First-principles data

VASP (PBE-D3) predicts that CAN-type AlPO4 at 380 K and 8 bar (Cl2 alone) has a heat of adsorption (−ΔH<sub>ads</sub>) of 40.2 kJ/mol, an intracrystal diffusional barrier of 0.347 RT and a log₁₀[K<sub>H</sub>/(mmol g⁻¹ bar⁻¹)] of 1.65.

Our DFT code (r2SCAN-D4) predicts that ATO-type AlAsO4 at 300 K and 2.5 bar (CF4 alone) has a heat of adsorption (−ΔH<sub>ads</sub>) of 36.8 kJ/mol.

Our DFT code (PBE-D4) predicts that microporous SiO<sub>2</sub> (IZA code ATO) at 340 K under a pressure of 2 bar (pure CF<sub>4</sub> gas) has a heat of adsorption (−ΔH<sub>ads</sub>) of 34.7 kJ/mol, an intracrystal diffusional barrier of 0.960 RT and a log₁₀[K<sub>H</sub>/(mmol g⁻¹ bar⁻¹)] of 0.667.